When Zn(C2H5)2 on Rh(111) with 2.5 Me-amd nm⁻² preadsorbed (1.57 nm² cell, Me-amd: N,N'-dimethylacetamidinate) is calculated with rev-vdW-DF2 (remark: it may split as it lands), the d(Zn_ads–Rh_surf), shortest is 2.57 angstrom, the longest Zn–C bond in the adsorbed species is 2.05 angstrom and the r(C–C) within the adsorbate is 1.53 angstrom.